| crystal | case | functional | remark | thermochemical threshold energy at 0 K [eV] |
|---|---|---|---|---|
| the gas-phase dissociative ionization e⁻ + Ge(hmds)(OH) → Ge(OH)⁺ + hmds + 2 e⁻ | hmds: bis(trimethylsilyl)amido | ωB97M-V//ωB97X-D3(BJ) | not checked against measurements | 10.68 |
| the gas-phase dissociative electron attachment e⁻ + NbCl5(NHMe2) → NbCl4(NHMe2) + Cl⁻ | - | PBE0-D3(BJ)//ωB97X-D3(BJ) | not checked against measurements | -0.64 |
| gas-phase dissociative electron attachment e⁻ + Co(iPr-amd)2 → Co(iPr-amd)⁻ + iPr-amd | iPr-amd: N,N'-diisopropylacetamidinato | r2SCAN-D4//ωB97X-D3(BJ) | not checked against measurements; a ground state's spin is unsure | 3.48 |
| gas-phase ion-pair formation e⁻ + Me2S → SMe⁺ (rearranged) + CH3⁻ + e⁻ | parent molecule: dimethyl sulfide | ωB97M-V//ωB97X-D3(BJ) | not checked against measurements | 10.92 |
| gas-phase dissociative ionization e⁻ + Sc(tBu)Cl2 → Sc(tBu)Cl + Cl⁺ + 2 e⁻ | - | r2SCAN-D4//ωB97X-D3(BJ) | not checked against measurements | 18.42 |
| gas-phase dissociative ionization e⁻ + MgCp(OSiMe3) → MgCp⁺ + OSiMe3 + 2 e⁻ | - | B2GP-PLYP-D3(BJ)//ωB97X-D3(BJ) | not checked against measurements | 11.66 |
| the gas-phase ion-pair formation e⁻ + WOCl4(py) → WCl4(py)⁺ + O⁻ + e⁻ | py: pyridine | B2GP-PLYP-D3(BJ)//ωB97X-D3(BJ) | not checked against measurements | 11.91 |
| gas-phase dissociative electron attachment e⁻ + ScCp2(SiH3) → ScCp(SiH3) + Cp⁻ | - | B2GP-PLYP-D3(BJ)//ωB97X-D3(BJ) | not checked against measurements | 2.89 |
| the gas-phase dissociative electron attachment e⁻ + CoCp(CO)(NCMe) → CoCp(NCMe)⁻ + CO | NCMe: acetonitrile | PBE0-D3(BJ)//ωB97X-D3(BJ) | not checked against measurements; a ground state's spin is unsure | 0.17 |
| gas-phase dissociative ionization e⁻ + La(NH2)(NMe2)2 → La(NH2)(NMe2)⁺ + NMe2 + 2 e⁻ | - | r2SCAN-D4//ωB97X-D3(BJ) | not checked against measurements | 7.91 |
| the gas-phase ion-pair formation e⁻ + MoCl2(NCMe)2 → MoCl(NCMe)2⁺ (rearranged) + Cl⁻ + e⁻ | NCMe: acetonitrile | B2GP-PLYP-D3(BJ)//ωB97X-D3(BJ) | not checked against measurements | 6.15 |
| the gas-phase dissociative ionization e⁻ + InMe(OSiMe3) → InMe⁺ + OSiMe3 + 2 e⁻ | - | CCSD(T)//ωB97X-D3(BJ) | not checked against measurements | 10.16 |
| gas-phase dissociative electron attachment e⁻ + Sc(iPr)Cl2 → Sc(iPr)Cl⁻ (rearranged) + Cl | - | B2GP-PLYP-D3(BJ)//ωB97X-D3(BJ) | not checked against measurements | 4.49 |
| the gas-phase ion-pair formation e⁻ + Mg(OH)(dmap) → Mg(OH)⁻ + dmap⁺ (rearranged) + e⁻ | dmap: 1-dimethylamino-2-propoxo | r2SCAN-D4//ωB97X-D3(BJ) | not checked against measurements | 8.06 |
| the gas-phase dissociative ionization e⁻ + GeMe2(OMe)2 → GeMe(OMe)2 + CH3⁺ + 2 e⁻ | - | CCSD(T)//ωB97X-D3(BJ) | not checked against measurements | 13.33 |
| gas-phase ion-pair formation e⁻ + GaCl2(SMe) → GaCl2⁻ + SMe⁺ (rearranged) + e⁻ | - | CCSD(T)//ωB97X-D3(BJ) | not checked against measurements | 8.12 |
| the gas-phase dissociative ionization e⁻ + Mn(OH)(Me-amd) → Mn(Me-amd)⁺ + OH + 2 e⁻ | Me-amd: N,N'-dimethylacetamidinato | B2GP-PLYP-D3(BJ)//ωB97X-D3(BJ) | not checked against measurements | 10.35 |
| gas-phase ion-pair formation e⁻ + InMe2(NEtMe) → InMe(NEtMe)⁺ + CH3⁻ + e⁻ | - | CCSD(T)//ωB97X-D3(BJ) | not checked against measurements | 8.60 |
| the gas-phase dissociative ionization e⁻ + MnEt(CO)4 → Mn(CO)4⁺ + C2H5 + 2 e⁻ | - | ωB97M-V//ωB97X-D3(BJ) | not checked against measurements; far from the other functionals; a ground state's spin is unsure | 9.14 |
| gas-phase dissociative ionization e⁻ + IrCp(vtms) → IrCp + SiMe3(vinyl)⁺ + 2 e⁻ | vtms: vinyltrimethylsilane | ωB97M-V//ωB97X-D3(BJ) | not checked against measurements | 12.47 |
| the gas-phase dissociative ionization e⁻ + Co(CF3)(CO)4 → Co(CO)4 + CF3⁺ + 2 e⁻ | - | PBE0-D3(BJ)//ωB97X-D3(BJ) | not checked against measurements; the double hybrid and the other functionals disagree | 10.98 |
| gas-phase dissociative ionization e⁻ + Hf(NMe2)3(OiPr) → Hf(NMe2)2(OiPr) + NMe2⁺ (rearranged) + 2 e⁻ | - | ωB97M-V//ωB97X-D3(BJ) | not checked against measurements | 9.86 |
| gas-phase ion-pair formation e⁻ + LaCl2(OiPr) → LaCl2⁺ + OiPr⁻ + e⁻ | - | CCSD(T)//ωB97X-D3(BJ) | not checked against measurements | 9.29 |
| gas-phase dissociative electron attachment e⁻ + MgCp(iPr) → MgCp + iPr⁻ | - | r2SCAN-D4//ωB97X-D3(BJ) | not checked against measurements | 2.30 |